First-principles data

## amorphous HfO2 with 6.7 OH per nm², reaction SiMe3(NMe2) → SiMe3* + NMe2* (with further changes of bonds; SiMe3(NMe2) = (dimethylamino)trimethylsilane), 1.19 nm² cell
rev-vdW-DF2//r2SCAN+rVV10 results
remark: not checked against measurements; one patch of a glass that a learned potential made; other bonds change too
E(adsorbed products) − E(separated reactants), with the surface annealed: -1.12 eV

## silicon-rich amorphous SiN:H containing 13 at.% hydrogen (modeled as Si52N56H16), reaction Si-N + H2 → Si-H + H-N of one molecule with one Si-N bond, at one 1.71 Å bond picked as typical, with the attacked Si bonded to 4 N, and the leaving N to 3 Si at angles of 105° and 117° to the bond
r2SCAN+rVV10 results
remark: this method missed its lab check on reaction energies; the glass is a bond-switching model; the attacked bond doesn't fully break
reaction energy relative to the gas-phase molecule and the pristine glass (negative = exothermic): 1.12 eV

## clean Ge(001)-(2×1) surface, reaction BH3(g) → BH2* + H* (dissociative adsorption) at the two atoms of one dimer (bare Ge and bare Ge), 2.56 nm² cell
rev-vdW-DF2//r2SCAN+rVV10 results
remark: not checked against measurements; other bonds change too
reaction energy from separated reactants to product: -1.22 eV

## reaction Ti(N(CH3)2)(NH2)(Cp)* → Ti(HN(CH3)2)Cp(NH)* on N/Ti-terminated TiN(100)
RPBE//rev-vdW-DF2 results
remark: this method puts whole depositions too far uphill
energy of reaction with all species adsorbed separately: 0.88 eV

## SiF2I2(ads) → SiFI2(ads) + F(ads) on hexagonal MoSi2(10-11) (Si termination)
RPBE//rev-vdW-DF2 results
remark: not checked against measurements; an adsorbate has partly split
energy of reaction with all species adsorbed separately: -0.27 eV

## methyl-terminated amorphous SiO2 with residual OH (2.8 Si-CH3 and 1.4 OH per nm²), a model of SiOCH, reaction [C4H12NSi]* + Ru(tmm)(CO)3 → [C4H12NSi]Ru(tmm)(CO)2* + CO (Ru(tmm)(CO)3 = tricarbonyl(trimethylenemethane)ruthenium) at a full inhibitor layer of bis(dimethylamino)dimethylsilane (bound by SiMe2(NMe2)2 + H* → SiC4H12N* + C2H7N; 0.7 per nm²), 1.45 nm² cell
r2SCAN+rVV10 results
remark: not checked against measurements; one patch of a glass that a learned potential made; the slab may have a lower form
energy of the adsorbed products relative to the separated reactants: 0.59 eV
energy of the separated products relative to the separated reactants: 0.77 eV

## reaction Mo(CH2CHCH2)Cp(CO)* → Mo(CH2CHCH2)(CO)* + (Cp)* on Mo(111)
r2SCAN+rVV10//rev-vdW-DF2 results
remark: this method puts whole depositions too far uphill
energy of reaction with all species adsorbed separately: -0.41 eV

## SiH* → H* + Si* on Ru(0001)
r2SCAN+rVV10//rev-vdW-DF2 results
remark: not checked against measurements
energy of reaction with all species adsorbed separately: -0.25 eV

## clean W(110), reaction Hf(NMe2)4 → Hf(NMe2)3* + NMe2* (Hf(NMe2)4 = tetrakis(dimethylamido)hafnium) at a full inhibitor layer of butyl(dimethylamino)dimethylsilane (bound by SiMe2(nBu)(NMe2) → SiC8H20N* + ½ H2; 2.0 per nm²), less one molecule per cell,, 1.48 nm² cell
r2SCAN+rVV10 results
remark: not checked against measurements
energy of the adsorbed products relative to the separated reactants: -1.67 eV

## CNH* → NH* + C* on Si-terminated NbSi2(10-12)
rev-vdW-DF2 results
remark: not checked against measurements; the surface itself rearranges
energy of reaction with all species adsorbed separately: -0.43 eV

## non-crystalline SiOₓ of composition x = 1.75 (Si40O70 cell), reaction Si-Si + HF → Si-F + H-Si of one molecule with one Si-Si bond, lowest found in a search over such bonds
r2SCAN on r2SCAN+rVV10 geometries results
remark: the same calculation in r2SCAN+rVV10 missed its lab check on reaction energies; the glass is a bond-switching model
reaction energy relative to the gas-phase molecule and the pristine glass (negative = exothermic): -1.85 eV

## reaction BC* → B* + C* on Al/Ni-terminated NiAl(110)
rev-vdW-DF2 results
remark: not checked against measurements
energy of reaction with all species adsorbed separately: 0.02 eV

## bare NiSi(010), in the setting Pnma, whose b is the shortest axis, reaction [C4H9S]* + HfCl4 → Cl* + [C4H9S]HfCl3 at a full inhibitor layer of butanethiol (bound by BuSH → C4H9S* + H*; 4.4 per nm²), less one molecule per cell,, 1.13 nm² cell
optB88-vdW//r2SCAN+rVV10 results
remark: not checked against measurements; the reference layer relaxed to a lower form; the separated products may be too high; the slab has a lower form
energy of the separated products relative to the separated reactants: 1.10 eV

## amorphous Si2N2O functionalized with NH2 at 1.7/nm², OH at 3.4/nm² and NH at 3.4/nm², reaction Ru(tmm)(CO)3 → RuC7H6O3* (in which the surface's Si-N bond parts; Ru(tmm)(CO)3 = tricarbonyl(trimethylenemethane)ruthenium), 1.18 nm² cell
HSE06-D3(BJ)//r2SCAN+rVV10 results
remark: not checked against measurements; its edge-sharing tetrahedra may be unusually reactive; one patch of a glass that a learned potential made; the slab has a lower form
energy of the adsorbed products relative to the separated reactants: -0.70 eV

## the reaction Al(acac)* → Al* + acac* on Al-terminated θ-CuAl2(001) precovered with 10.9 O per nm², 1.46 nm² cell, acac: acetylacetonate
RPBE//rev-vdW-DF2 results
remark: this method puts whole depositions too far uphill; the surface itself rearranges; the layer rearranges into a lower form than its reference; the layer has a lower arrangement that the search missed; may include a further rebuilding of the surface
energy of reaction with all species adsorbed separately: -0.22 eV

## fluorine-passivated Si(100)-2×1 surface with one fluorine atom on each dimer atom, etch step (*Si)SiF3 + HCl(g) → *SiH + SiClF3(g) (HCl breaking the last Si-Si back bond; once the site has reacted with 2 F2), 1.18 nm² cell
HSE06-D3(BJ)//r2SCAN+rVV10 with a ωB97M-V cluster correction results
remark: not checked against measurements; may include the relief of strain in an etched pit
energy of the separated products relative to the separated reactants: -1.08 eV
reaction energy before product desorption (relative to isolated reactants): -1.47 eV
desorption energy E_des of the volatile product: 0.40 eV